Calculated properties

Formula, Symmetry, Case, Functional, Remark, Electron affinity (EA) [eV]
Hf3Ti2S10, C2/m, "sheet, 1 layer", HSE06+D3(BJ), -, 5.37
In4GaAs3Sb2(11-20) slab, "R3m, no. 160", 8.7 Å slab, DFT (PBEsol), -, 4.01
Cu2SiSeTe2(110) slab, "Cmc21, no. 36", 12.1 Å slab, LAK, -, 4.52
SrPS4(110) slab, "P-1, no. 2", 10.8 Å slab, DFT (PBEsol), -, 3.84
Al2BP3, -, "thin film exposing the (100) face, ~7 Å thick, indexed on the ordered crystal's axes, outermost P replaced by As", r2SCAN meta-GGA, -, 4.64
CuHg2InSe4(010) slab, "Cm, no. 8", 10.5 Å slab, PBEsol+D3, -, 4.29
W3MoS4Te4, -, nanosheet, BEEF-vdW, -, 4.04
BeCdSe2(010) slab, "Pmc21, no. 26", 20.9 Å slab, PBEsol+D3, -, 3.87
SrCaMgP2, -, "thin film exposing the (110) face, slab thickness of about 8 Å, surface indexed in the ordered cell", HSE06 hybrid DFT, -, 1.91
Cu2ZrS3, -, "neutral S vacancy (next to 2 Cu and 2 Zr) in a sheet, 36-atom host supercell", r2SCAN+D3(BJ), doubtful, 4.62
MoSTe, -, sheet, r2SCAN meta-GGA, -, 4.10
RbKCaH4, I4mm, "(100) surface, 6.6 Å film", HSE12s, -, 0.74
caesium peroxide(110) slab, "Cmce, no. 64", 8.0 Å slab, r2SCAN+D4, -, 0.51
LiLuF4, I41/a, "(001) surface, 10.5 Å film", HSE06 hybrid DFT, -, 1.53
RhSbO4, P21/c, "(010) surface, 9.2 Å film", HSE06 hybrid DFT, -, 5.33
Ta2SnO6(110) slab, "C2/m, no. 12", 10.6 Å slab, HISS+SOC, -, 4.10
MgSbSe2Br, -, "thin film exposing the (110) face, ~11 Å thick, indexed on the ordered crystal's axes, outermost Br replaced by Cl", DFT (PBEsol), -, 4.16
ordered Mg0.75Zn0.25O(100) slab, "Imm2, no. 44", 8.7 Å slab, r2SCAN+D3(BJ), -, 2.38
MgCd4O5, -, "(001) film, about 9 Å thick, with Ca for the outermost Cd", DFT-LDA, -, 2.80
CsRbAuP, Ama2, "(010) surface, 19.0 Å film", HISS, -, 1.85
MgBeZn2Te4(11-20) slab, "P3m1, no. 156", 8.5 Å slab, DFT (PBEsol), -, 3.10
ordered ZnS0.2Te0.8(100) slab, "Imm2, no. 44", 8.4 Å slab, DFT-LDA, -, 3.63
Cd2Zn2Se3Te(11-20) slab, "R3m, no. 160", 4.2 Å slab, HISS+SOC, -, 3.28
Cd5Se4Te, I-4, "(100) surface, 9.7 Å film", HSE06 hybrid DFT, -, 4.25
Cs3RbK2Sb2(11-20) slab, "P3m1, no. 156", 6.1 Å slab, DFT (PBEsol), -, 1.72
Ga2S3, -, sheet, HSE06 hybrid DFT, -, 4.37
CeTi2O6, P-31m, "(11-20) surface, 10.1 Å film", r2SCAN+rVV10, -, 5.42
CsK2CdF5(010) slab, "Immm, no. 71", 9.6 Å slab, DFT-LDA, -, 3.67
Ge2AlTaO6, -, nanosheet, rSCAN, -, 3.02
PbMn2Br6, -, nanosheet, DFT-LDA, -, 4.58
WMoSSe3, P21/m, "sheet, 2 layers", TM, -, 3.68
CdInSbSe, -, "(11-20) film, about 9 Å thick (on the ordered crystal's own axes), with Bi for the outermost Sb", HISS+SOC, -, 3.50